{"formula": "hydrogen-passivated Ge(100)-2×1 surface with one hydrogen atom on each dimer atom", "case": "etch step (*Ge)Ge(OH)3 + HF(g) → *GeH + GeF(OH)3(g) (HF breaking the last Ge-Ge back bond; once the site has reacted with 2 H2O), 1.28 nm² supercell", "xc": "HSE06-D3(BJ)//r²SCAN+rVV10", "remark": "not checked against measurements", "adsorption energy before reaction (negative if bound) [eV]": -0.53}
{"formula": "β-Si3N4(0001) with 6.0 F and 6.0 NH per nm²", "case": "etch step (*N)2(*NH)SiF + FNO(g) → (*N)2SiF2 + *NH(NO) (FNO breaking the Si-N back bond (to *NH)), 1.50 nm² cell", "xc": "r²SCAN+rVV10", "remark": "not checked against measurements", "adsorption energy before reaction (negative if bound) [eV]": -0.39, "reaction energy (from the separated reactants to the product) [eV]": 0.69}
{"formula": "amorphous SiO2 with 1.4 × 10¹⁴ free OH groups/cm²", "case": "etch step (*O)3Si(OH) + HF(g) → (*O)2SiF(OH) + *OH (HF breaking the Si-O back bond, with a neighbouring group of the surface as the proton's relay), initial d(Si-O) = 1.62, 1.64, 1.64, 1.66 Å at the reacting Si, 1.64 Å bond broken, cell area 1.45 nm²", "xc": "r²SCAN+rVV10", "remark": "not checked against measurements; one patch of a glass that a learned potential made; one site of one small amorphous model; the surface is metastable, as it has a lower form", "adsorption energy before reaction (negative if bound) [eV]": -0.65, "reaction energy (from the separated reactants to the product, at the best site found) [eV]": -2.32}
{"formula": "otherwise H-covered 3C-SiC(001)-2×1", "case": "reaction CH3Cl(g) → CH3* + Cl* (dissociative adsorption) at the two atoms of one dimer (bare Si and bare Si), 1.52 nm² cell", "xc": "rev-vdW-DF2//r²SCAN+rVV10", "remark": "not checked against measurements", "adsorption energy before reaction (negative if bound) [eV]": -0.65, "reaction energy (from the separated reactants to the product) [eV]": -4.20}